Simulation summary

the Rb2TcCl2Br4(101) surface in I4/mmm (5.8 Å slab) was studied in LDA, where its density of states within about 0.2 eV of the Fermi level equals 1.297 states/eV per atom.
A thin film exposing the (010) face of TiRh2 (thickness ≈ 8 Å, Ir substituted for the outermost Rh) was studied in vdW-DF3-opt2, where its density of states within about 0.2 eV of the Fermi level equals 0.875 states/eV per atom.
The (100) surface of HfNiGe2 in Pmn21 (7.8 Å film) was studied in GGA-PBEsol, where its density of states within about 0.2 eV of the Fermi level equals 0.569 states/eV per atom.
Within GGA-PBEsol, Ru2Ir in P-3m1 is found to have a density of states within about 0.2 eV of the Fermi level of 0.832 states/eV per atom.